DFT results

According to r²SCAN+U, ferric oxide (Fe2O3) (P-31c, trigonal) has a D_calc of 5.17 g cm⁻³ and a decomposition energy (negative if stable) of 77 meV per atom. In the lab, Fe2O3 (hexagonal, R-3c) shows a density of 5.24 g/cm³. At the r²SCAN+rVV10 level, Ag1 Cl6 Hg1 Ni1 (Pc, monoclinic) shows a ΔEf of -0.8 eV atom⁻¹. At the r²SCAN level, Cr2Fe4Ge (R-3m) shows a maximum local magnetic moment of 2.77 μB, a saturation magnetization of 0.00 T, a Fermi-level spin polarization magnitude of 0.0 % and an energetic preference for ferromagnetism over the lowest-lying alternative ordering of -29 meV per magnetic atom. According to PBE, B5 C1 V4 (Cmcm, orthorhombic) has a D_calc of 5.36 g cm⁻³, a decomposition energy (negative if stable) of 29 meV per atom, a cohesive energy per atom of 6.79 eV atom⁻¹ and a D(EF) of 0.42 per eV per atom. According to r²SCAN+rVV10, Bi1 La1 Ni2 O6 (C2/m, monoclinic) has a maximum local magnetic moment of 1.63 μB, a saturation magnetization of 0.00 T and an energetic preference for ferromagnetism over the lowest-lying alternative ordering of -2 meV per magnetic atom. According to r²SCAN, Co1 Pd2 Ti1 (P4/mmm, tetragonal) (NM calculation) has a D_calc of 9.77 g cm⁻³, a cohesive energy per atom of 4.75 eV atom⁻¹ and a D(EF) of 1.00 per eV per atom. At the HSE06 level, Ca2 O6 Re1 Ti1 (P21/c, monoclinic) shows a Heyd–Scuseria–Ernzerhof (HSE06) energy gap Eg of 1.43 eV. According to r²SCAN, B2 Fe3 Th1 (P6/mmm, hexagonal) (remark: the magnetic order is undecided) has a maximum local magnetic moment of 2.19 μB, a saturation magnetization of 0.00 T, a Fermi-level spin polarization magnitude of 0.0 % and an energetic preference for ferromagnetism over the lowest-lying alternative ordering of -22 meV per magnetic atom. According to PBEsol against the same mixture, PmSmN2 (R-3m) (compare: mixture) has a PBEsol energy relative to the mixture of competing phases of 1 meV per atom. According to r²SCAN+rVV10, Cl6 Cs2 Po1 (P-3m1, trigonal) has a ΔEf of -1.7 eV atom⁻¹. At the PBE level, Cl2 Pt2 S1 (I-4m2, tetragonal) (NM calculation) shows a ΔEf of -0.5 eV atom⁻¹. According to r²SCAN+U+rVV10 fit to orders, mean field, Mg3 Ni1 O4 (Pm-3m, cubic) (transition: Néel) has a MFA antiferromagnetic transition temperature T_N by energy-mapping analysis of 506 K.